Computed values

At the vdW-DF-C09 level, cubic O8PbSr7 [No. 225] (remark: doubtful: it includes the strain energy of another functional's geometry) shows an E_form of -2.90 eV/atom.
At the DFT (r2SCAN) level, the tetragonal AgMgSr6(1 0 0) surface [No. 139] (5.7 Å film) shows a surface energy of 0.40 J m-2.
According to HSEsol, the tetragonal Fe3Mn2Ni2Pd3(1 1 0) surface [No. 99] (7.6 Å film) (remark: not the ground state; doubtful: it includes the strain energy of another functional's geometry) has a surface energy of 1.75 J m-2.
At the r²SCAN+D3(BJ) level, orthorhombic InNY2 [No. 63] shows an E_form of -1.27 eV/atom.
According to r²SCAN+rVV10, a Ni-for-Cu substitution in orthorhombic Al3BaCu2 [No. 63] (1 in 8) has a ΔE_sub of -0.49 eV.
At the DFT-PBEsol level, monoclinic AgAu3La4 [No. 6] shows a density of states within about 0.4 eV of the Fermi energy of 0.877 states/eV per atom and an enthalpy of mixing ΔH_mix from the Pnma end members LaAu and LaAg of -2.824 meV atom⁻¹.
According to SevenNet-0 (machine-learned potential), the cubic Al2OZr3(0 0 1) surface [No. 213] (7.3 Å film) has a surface energy of 1.46 J m-2.
According to rev-vdW-DF2, a two-dimensional structure of tetragonal BrCdF2Tl [No. 99] (1 layer) has an E_form of -1.53 eV/atom.